{"compound": "Ga2PAs", "space_group": "Pmn2_1, #31", "method": "DFT (PBEsol)", "longest center-to-vertex distance in the Ga coordination polyhedron [angstrom]": 2.449}
{"compound": "K2NaAlF6", "space_group": "Fm-3m", "system": "-2% biaxial strain in the (111) plane", "method": "DFT (PBE)", "strain energy per atom [meV/atom]": 3.313, "half-trace of the in-plane stress tensor (compression negative) [GPa]": -1.887}
{"compound": "MgMn2Se4", "space_group": "Fd-3m", "system": "spins ferromagnetic", "method": "DFT (LDA)", "net magnetization [μ_B/atom]": 0.60}
{"compound": "In5AlSb6", "space_group": "Cm, #8", "system": "+1.5% uniaxial strain along [010]", "method": "DFT (PBE)", "lattice parameter along the a axis [angstrom]": 23.98, "unit-cell edge length b [angstrom]": 4.721, "unit cell dimension c [angstrom]": 7.984, "crystal density [g/cc]": 5.170, "mean nearest-neighbour distance [angstrom]": 2.817, "shortest Sb–neighbor distance in the first coordination shell [angstrom]": 2.718}
{"compound": "Ag3Cu3Sn2", "space_group": "Pmm2", "method": "DFT (LDA)", "E_form [eV per atom]": 0.04}
{"compound": "C", "space_group": "Fd-3m", "experimental value": "highest zone-centre phonon = 1332.3 cm⁻¹ (diamond, Raman)", "method": "DFT (r2SCAN)", "remark": "without LO-TO splitting", "highest optical phonon frequency at Γ [1/cm]": 1322}
{"compound": "HfTi3Si2Ge2", "space_group": "Pmmm, #47", "method": "DFT (PBE)", "N(E) within ~0.2 eV of E_F [states/eV per atom]": 0.580}
{"compound": "Hf2Zr2C3N", "space_group": "R-3m, #166", "method": "DFT (PBE)", "cell volume per atom [Å³ per atom]": 12.6}